- Cd2Mg2STe3 in Pm, No. 6, Cl(S), 1 out of 4: DFT-HSE06 (remark: doubtful: it includes the strain energy of another functional's geometry) substitution energy 1.17 eV
- MnNi2S6 in C2/m, No. 12: DFT (LDA) largest spin moment on one atom 2.579 μB
- BeHg2Te3 in P3m1: DFT-PBEsol bulk modulus 45 GPa
- Co4FeMnNi8Pd2 in Fmmm, No. 69: MACE-MPA-0 (machine-learned potential) transverse speed of sound in a polycrystal 3.226 km/s, elastic Debye temperature 470.9 K